Computed values

| crystal | symmetry | method | remark | magnetic moment [μB/atom] |
|---|---|---|---|---|
| triclinic GdGe16PTe30 | No. 1 | r2SCAN+rVV10 | the magnetic order is undecided | 0.15 |